Computed values

crystal & symmetry & case & functional & remark & result \\
\hline
AlSiSr (112̄0) & P6̄m2 & 10.6 Å film & GGA-PBEsol & - & density of states within about 0.2 eV of the Fermi level 0.439 states/eV per atom \\
collapsed tetragonal Ca122 (100) & - & 7.9 Å film & GGA-PBEsol & doubtful & density of states within about 0.2 eV of the Fermi level 1.156 states/eV per atom \\
MoNb (010) & Cmmm & 11.4 Å film & GGA-PBEsol & - & density of states within about 0.2 eV of the Fermi level 0.833 states/eV per atom \\
HfTiS2Se2 & P2/m & - & PBE+D3(BJ) & - & density of states within about 0.2 eV of the Fermi level 0.150 states/eV per atom; shear modulus (Hill average) 28.47 GPa; Young's modulus (Hill average) 68.60 GPa \\